Calculated properties

Within r2SCAN meta-GGA, the Mg-Ag-Cu compound MgAgCu2 [I-4m2] is found to have a heat of formation of 0.0 eV per atom.
Within DFT-LDA, Sc2CoSiGe [C2/m] (remark: doubtful: it includes the strain energy of another functional's geometry) is found to have a heat of formation of -0.9 eV per atom.
Within DFT (PBEsol), the calcium ruthenium hydride Ca2RuH6 [Fm-3m] is found to have a heat of formation of -0.7 eV per atom.
Within SevenNet-0 (machine-learned potential), SrMgO2 [P3121] is found to have a heat of formation of -2.6 eV per atom.
Within r²SCAN+D3(BJ), SnGeSSe3 [Cm] is found to have a heat of formation of -0.3 eV per atom.
the Mg-Pd-Cu compound Mg6Pd2Cu [P-3m1] was studied in DFT (PBEsol), where its heat of formation equals -0.3 eV per atom.
Within r2SCAN meta-GGA, the titanium molybdenum nitride TiMo3N4 [P63/mmc] is found to have a heat of formation of -0.8 eV per atom.
In2Au2Sn [P21/m] was studied in r2SCAN meta-GGA, where its heat of formation equals -0.2 eV per atom.
the yttrium aluminum nitride Y3AlN4 [Pm-3m] was studied in RPA@r²SCAN, where its heat of formation equals -1.5 eV per atom.
V5MoFe4 [P4/mmm] was studied in MACE-MPA-0 (machine-learned potential), where its heat of formation equals -0.1 eV per atom.
Within rev-vdW-DF2, the palladium tin arsenide Pd8SnAs2 [P-1] (remark: doubtful: it includes the strain energy of another functional's geometry) is found to have a heat of formation of -0.4 eV per atom.
Within r2SCAN meta-GGA, RbYIn2I6 [R3] is found to have a heat of formation of -1.3 eV per atom.
CaZn2GaSi [I-4m2] was studied in r²SCAN+SOC, where its heat of formation equals -0.3 eV per atom.
Within r²SCAN+SOC, Y4RuCu3 [P4/mmm] (remark: doubtful: it includes the strain energy of another functional's geometry) is found to have a heat of formation of -0.3 eV per atom.
BaMgSi [Pnma] was studied in DFT (PBEsol), where its heat of formation equals -0.4 eV per atom.
Within SevenNet-l3i5 (machine-learned potential), Y3IrO7 [C2221] (remark: not the ground state) is found to have a heat of formation of -2.7 eV per atom.
stannite Cu2HgGeS4 [I-42m] was studied in r2SCAN meta-GGA, where its heat of formation equals -0.4 eV per atom.
Within r²SCAN+rVV10, As1 S1 Sb1 Sn2 Te4 [C2/m] (remark: doubtful: it includes the strain energy of another functional's geometry) is found to have a heat of formation of -0.2 eV per atom.
Within r²SCAN+D3(BJ), a free-standing 2D crystal of Cl1 Sb1 Se1 [C2/m] (1L nanosheet) is found to have a heat of formation of -0.6 eV per atom.
In2Ga4P3Sb3 [P3m1] was studied in r2SCAN meta-GGA, where its heat of formation equals -0.3 eV per atom.
AlGa4P2As3 [Cm] was studied in PET-OMAD-S+D3(BJ) (machine-learned potential), where its heat of formation equals -0.3 eV per atom.
Within DFT (PBEsol), Sc4SnGeO4 [Cmmm] is found to have a heat of formation of -2.5 eV per atom.
Ge1 Se4 Sn1 [C2/c] was studied in rVV10 (remark: doubtful: it relaxed to a cell whose proportions differ from the given one's by over 8%), where its heat of formation equals -0.2 eV per atom.
Within HSE06 hybrid DFT, the Nb-Au-Zn compound NbAu2Zn3 [P4/mmm] (remark: doubtful: it includes the strain energy of another functional's geometry) is found to have a heat of formation of -0.2 eV per atom.
SrMoO4 [P21/c] was studied in r²SCAN+rVV10, where its heat of formation equals -2.7 eV per atom. Measurements on SrMoO4 (I41/a) find a formation enthalpy of -370 kcal/mol (298 K).
the cadmium zinc selenide Cd3Zn2Se5 [Cm] was studied in HSE06 hybrid DFT, where its heat of formation equals -0.8 eV per atom.
Within r²SCAN+D3(BJ), Ga5P3Sb2 [Imm2] is found to have a heat of formation of -0.3 eV per atom.
Sc2Ni [Fd-3m] was studied in DFT (PBEsol), where its heat of formation equals -0.4 eV per atom.
the magnesium zinc sulfide MgZnS2 [Cm] was studied in DFT (PBEsol), where its heat of formation equals -1.1 eV per atom.
Within r²SCAN+rVV10, the potassium nickel selenide K2Ni3Se4 [Fddd] (remark: doubtful: it includes the strain energy of another functional's geometry) is found to have a heat of formation of -0.7 eV per atom.
Within PET-OMat-S (machine-learned potential), CuAg3Zn2Ge2Se8 [C2] is found to have a heat of formation of -0.3 eV per atom.
Within PET-MAD-S 1.6 (machine-learned potential), the Pd-Au-Cu compound Pd2AuCu2 [C2/m] is found to have a heat of formation of -0.1 eV per atom.